Computed values

Compound, Space group, System, Method, Remark, Result
a shorted capacitor of polar (Pca21) Hf0.5Zr0.5O2 (111) between Ir(111) electrodes, -, "6 cation planes thick, ordered alloy, fcc Ir strained to fit the film, abrupt single-domain model, polarization counted from cubic fluorite, polarized from bottom to top, with one O vacancy just under cation plane 6 from the bottom (by its place in the cubic fluorite), on a site that is threefold in the bulk, one per 45 Å², neutral cell, planes counted from the interface that the polarization points away from", r²SCAN+rVV10, "not checked against measurements; the vacancy moved to another sort of site, and these values are for that one", cation–anion polar displacement along the film normal in cation plane 1 0.12 angstrom; cation–anion polar displacement along the film normal in cation plane 2 0.18 angstrom; cation–anion polar displacement along the film normal in cation plane 3 0.17 angstrom; cation–anion polar displacement along the film normal in cation plane 4 0.17 angstrom; cation–anion polar displacement along the film normal in cation plane 5 0.17 angstrom; cation–anion polar displacement along the film normal in cation plane 6 0.23 angstrom
F-43m AlAs containing 3.4×10²⁰ cm⁻³ of O_As defects (1.56% of As sites), -, "periodic doping, neutral charge state, lattice vectors held at pristine r2SCAN values, 3m symmetry at the dopant, SOC off", r²SCAN, not checked against measurements, "relative conduction band velocity at E_F assuming one electron per dopant (doped over undoped, with the dopant-array band-folding correction) 0.98; retained spectral weight (unfolded conduction band, at the level for 1 electron/dopant) 86 %; fraction of conduction-band weight on oxygen at the level one electron per dopant would fill to 1.1 %; projection of the pristine host conduction band onto the atom the dopant replaces, at the Fermi energy assuming one electron per dopant 0.7 %"
zinc-blende ZnS, F-43m, Hf dopant on a Zn site, G0W0@r²SCAN + r²SCAN relaxation energies, "spin-orbit coupling matters here, and is left out; less sure for a partly filled d or f shell; the host's gap may be too narrow; not converged with the cell's size; not checked against measurements", (+2/+1) charge transition level above the VBM 2.51 eV
4H-SiC, P63mc, "Ti dopant on a Si site complexed with a Ge dopant on a Si site, 4H polytype, charge 0, on the Si site with 4 C at 1.89 to 1.90 Å and the Si site with 4 C at 1.88 to 1.89 Å, atom: C with 2 Si at 1.86 Å, 1 Ge at 1.95 Å and 1 Ti at 2.01 Å, 2.0 Å from the defect", r²SCAN, -, ground-state Bader charge of C -2.23 e; defect-induced change in the Bader charge on carbon 0.54 e
gaseous Se(NH2)(NEt2), -, name: amido(diethylamido)selenium, binary-encounter-Bethe (BEB) theory on G0W0 levels//ωB97X-D3(BJ), not checked against measurements, total electron-impact ionization cross section Q_ion(70 eV) 21.7 Å²; total electron-impact ionization cross section Q_ion(100 eV) 20.8 Å²; total electron-impact ionization cross section Q_ion(200 eV) 16.3 Å²; total electron-impact ionization cross section Q_ion(500 eV) 9.42 Å²; total electron-impact ionization cross section Q_ion(1000 eV) 5.68 Å²
Si-I, -, "Te substitutional complexed with an Al substitutional, most stable geometry for each charge state", HSE06, -, "change in defect formation energy at -1.5% volumetric strain under hydrostatic deformation, charge state +1, Fermi level at the VBM 162 meV; change in defect formation energy at +1.5% volumetric strain under hydrostatic deformation, charge state +1, Fermi level at the VBM -158 meV; E_f(ε) − E_f(0) for charge state q = +1 with E_F at the VBM, biaxial strain ε = -2% in the (001) plane, most favorable orientation 357 meV; E_f(ε) − E_f(0) for charge state q = +1 with E_F at the VBM, biaxial strain ε = +2% in the (001) plane, most favorable orientation -106 meV; E_form(ε = -1%) − E_form(ε = 0), uniaxial σ ∥ [110], q = +1, E_F = E_V, lowest-energy orientation 130 meV; E_form(ε = +1%) − E_form(ε = 0), uniaxial σ ∥ [110], q = +1, E_F = E_V, lowest-energy orientation -30 meV"
a single Co adatom at an A step (with a square microfacet) of Pt(111), -, -, transition-state theory on r²SCAN+rVV10 with PBEsol's prefactor, "this method missed its lab check on barriers; the slab's magnetism may be an artefact; the prefactor is assumed, and may be tenfold off", "k_ex,down per path (T = 25 °C) 1e+06 s⁻¹; k_ex,down per path (T = 100 °C) 2e+07 s⁻¹; k_ex,down per path (T = 250 °C) 6.2e+08 s⁻¹; k_ex,down per path (T = 400 °C) 4.1e+09 s⁻¹"
the aqueous cleavage of the Hf-O bond of Hf(OH)3-OY(OH)2(H2O) (a cluster model of doped or mixed HfO2) by HF2⁻, -, "3 further explicit waters, etchant at 1 mol/L, a path on which the metal first binds the new group", ωB97M-V/SMD//B3LYP-D4, "this method missed its lab check; includes the metal's uptake of water; the metal may hold too few waters; forms with a further bridge, which can be much lower, were left out", "second-transition-state electronic energy ΔE measured from the isolated reactants (Hf–F bond making) -199.8 kJ/mol; electronic energy change from separated reactants to the second intermediate, in which the metal has gained a ligand other than water and the bond is still intact -261.4 kJ/mol"
anosovite-type Ta3N5, -, "K dopant on a Ta site, occupying 8f with 6 N neighbours averaging 2.09 Å, pure elements as chemical-potential references", HSE06, a lower state may be missing; a hybrid suits this metal reservoir poorly; not checked against measurements, formation energy E_f of the defect with charge -4 for a Fermi level at the top of the valence band 14.64 eV
GaN, P63mc, "Sn on Ga's site at the perfect basal screw dislocation, Burgers vector 1/3⟨11-20⟩, line along ⟨11-20⟩, core structure: shuffle set, in the middle of a six-membered ring, one defect per 12.7 Å of line", r²SCAN, this method missed its lab check in Si, "dislocation binding energy for a Fermi level 0.16 eV above the valence band maximum, positive if attractive 0.55 eV; dislocation binding energy for a Fermi level 2.15 eV above the valence band maximum, positive if attractive 0.55 eV"
"magnesium and zirconium co-doped AlN, hexagonal BN-like polymorph with planarity enforced, 8.33% and 8.33% of cation sites respectively", -, "wz (0001) in-plane lattice, ε_∥ = +3%, 1 SQS, Al40Mg4Zr4N48", r²SCAN+rVV10, -, effective number of nearest neighbors of Al 4.1; average bond length of Al 1.907 angstrom; effective number of nearest neighbors of Mg 4.6; average bond length of Mg 2.050 angstrom; effective number of nearest neighbors of Zr 4.6; average bond length of Zr 2.064 angstrom
first intermediate in HF-induced In–As bond rupture in water for an In(OH)2(H2O)–AsH2 cluster representing InAs, -, "2 further explicit waters, etchant at 1 mol/L, a path on which the metal first binds the new group; at this point: with the bond whole and a new group other than water on the metal", ωB97M-V/SMD//B3LYP-D4, -, Wiberg bond order between the central In and the leaving As 0.99; q_IAO(central In) 1.34 e; IAO charge q(As) of the leaving atom -0.11 e; bond order (Wiberg) of the new In–F linkage 0.39
the reaction Ti(CH3CH(CH3)O)4* → Ti(CH3CH(CH3)O)3(CH3C(CH3)O)* + H* on Si-terminated C54-TiSi2(111) precovered with 7.7 CH3 per nm², -, 1.82 nm² cell, optB88-vdW//rev-vdW-DF2, the same calculation in rev-vdW-DF2 missed its lab check on clean surfaces' barriers; the surface itself rearranges; a lower path may have been missed, transition-state energy referenced to the vapor-phase reactant 0.98 eV
beta-Si3N4, -, "Ti dopant on a Si site complexed with a C dopant on a Si site, charge -3, spin 1/2, about C1 symmetry, nucleus: Si with 4 N at 1.67 to 1.76 Å, 3.32 Å from the atom with the most spin", PBEsol on HSE06 geometries, the isotropic part lacks core polarization, isotropic hyperfine constant a(²⁹Si) -30.4 MHz; ²⁹Si anisotropic hyperfine parameter b (with A∥ = a + 2b) -1.59 MHz
zircon (ZrSiO4), -, "Ir dopant on a Si site, using elemental reference phases for the atomic chemical potentials", r²SCAN with HSE06 band edges, not converged with the cell's size; not checked against measurements, defect formation energy at mid-gap 10.13 eV; most stable charge state with the Fermi level at midgap 0.00 e
addition WO2Cl2(g) + GeH4(g) → W(GeH3O)(OH)Cl2(g), -, -, ωB97X-D3(BJ), -, Hirshfeld (stockholder) charge of tungsten in the product 0.60 e; Hirshfeld (stockholder) charge of germanium in the product 0.41 e
subsurface interstitial F under the Ni/Si-terminated NiSi(010) surface, -, "axes b < a < c, the most weakly bound atom of an adsorbed layer of 5.2 F atoms/nm² (3 per cell), with the others left on the surface, most stable site up to 2.15 Å deep", r²SCAN+rVV10 on rescaled rev-vdW-DF2 geometries, "the same calculation in rev-vdW-DF2 missed its lab check on pure metals; a host atom moved far off its site; metastable, as a structure with a displaced host atom lies lower", relative energy vs. surface F 4.00 eV
ordered Hf0.5Zr0.5O2, Pc, "Ta dopant on a Hf site complexed with a La dopant on a Zr site, polar orthorhombic phase, Hf and Zr in alternate (001) planes, charge -1, spin 1/2, about C1 symmetry, nucleus: O with 1 Ta at 2.14 Å, 2 Zr at 2.14 to 2.29 Å and 1 Hf at 2.20 Å, 2.14 Å from the atom with the most spin", r²SCAN on HSE06 geometries, "the sign means little, as η is near 1", ¹⁷O C_Q -1.01 MHz
alpha-quartz SiO2, P3221, "Al on Si's site next to Zr on Si's site, charge 0, spin 1/2, about C1 symmetry, nucleus: Zr with 4 O at 1.90 to 2.03 Å, part of the defect, 2.03 Å from the atom with the most spin", PBEsol on HSE06 geometries, "HSE06, which gave the structure, may spread the hole too far; the isotropic part lacks core polarization", "b(⁹¹Zr) (axial hf coupling, A∥ = a + 2b) -6.15 MHz"
interstitial H near the interface of ZrO2/SiO2 on Si(001), -, "0.7 Å into the amorphous SiO2 from interface 2, the first interface of SiO2 with ZrO2, bonded to 1 O at charge +1, bonded to 1 Zr at charge -1, Fermi level at the VBM of Si, against H2 molecules", HISS, one site in one model; not checked against measurements, E_form(q = +1) -0.68 eV
H3PO4-induced Hf–N bond rupture in the oxidized hafnium nitride surface model Hf(OH)3-NHHf(OH)3 under aqueous conditions, -, "3 added explicit waters, c(etchant) = 1 mol/L, via initial addition of the new group to the metal", PBE0-D3(BJ)/SMD//B3LYP-D4, "this method missed its lab check; includes the metal's uptake of water; the metal may hold too few waters; forms with a further bridge, which can be much lower, were left out", "relative Gibbs energy of the pre-reactive complex (25 °C, separated reactants as zero) -163.1 kJ/mol; first transition-state free energy referenced to the reactants at infinite separation (hafnium–oxygen bond formation, 25 °C) -145.8 kJ/mol; G_rel of the 1st intermediate (intact bond, new metal-bound group other than H2O, T = 25 °C, referenced to separated reactants) -193.3 kJ/mol; Gibbs energy of the Hf–O bond-forming transition state (TS2) at 25 °C measured from the reactants at infinite separation -161.4 kJ/mol; ΔG(separated reactants → Int2) at 25 °C, with the bond still intact and a new ligand other than water on the metal -208.0 kJ/mol"
the gas-phase abstraction Ru(PhEt)(chd) + F → Ru(cyclo[C(CH2CH2)CHCHCHCHCH])(chd) + HF, -, "PhEt: ethylbenzene, chd: 1,3-cyclohexadiene", ωB97X-D3(BJ), -, entropy change of the reaction at 298 K and 1 bar 20.1 J/(mol K); change in zero-point energy on reaction -14.7 kJ/mol
Ge dangling bond backed by two Si and one Ge near the interface of SiO2 on relaxed Si0.75Ge0.25(001), -, "0.9 Å into the Si0.75Ge0.25 from interface 1, total charge 0, reaction: Ge• + HF → Ge-F + H", LC-ωPBE, "one path at one site in one model; the released atom ends up bonded, not free; the products have a lower arrangement; not checked against measurements", reverse reaction barrier 1.09 eV; total-energy change from initial to final state 0.55 eV
amorphous In-Ga-Zn-O (In:Ga:Zn = 5:1:6), -, "O atom (bonded to 1 In and 3 Zn; 3.92 Å from the defect) at an O vacancy holding two H (charge 0; as two H on metals; the missing O was bonded to 1 In and 2 Zn; nearest metals Zn at 1.9 Å, In at 2.1 Å, Zn at 2.1 Å, Zn at 2.8 Å and Zn at 3.0 Å)", LAK on r²SCAN geometries, such values missed their lab check; a learned potential made the glass; includes a lasting rearrangement of the glass, ¹⁷O C_Q -1.83 MHz